Calculated properties

crystal, symmetry, case, theory, remark, theoretical minimum direct band gap [eV]
NaAlI4, I-4, "(100) surface, 17.8 Å film", MS1, -, 4.574
ordered PtS1.25Te0.75, "Pm, No. 6", "free-standing 2D crystal, 2 ML", HSE06+D3(BJ), doubtful, 0.538
KVSe2(11-20) slab, "P63/mmc, No. 194", 6.9 Å thick film, r²SCAN, "doubtful: the cells may differ in a second way, such as a distortion that only some of them made, so their differences needn't come from the stated change", 0.401
IrPTe(001) slab, "P21/c, No. 14", 9.1 Å thick film, HSE06, -, 0.522